{"compound": "SSeZn2", "space_group": "P6_3mc, #186", "system": "(10-10) facet, 10.1 Å thick", "method": "DFT (PBEsol)", "ionization potential (IP) [eV]": 5.53}
{"compound": "Nb2CS2", "system": "sheet", "method": "r2SCAN meta-GGA", "D(E) averaged from about 0.4 eV below to about 0.4 eV above EF [states/eV per atom]": 0.286}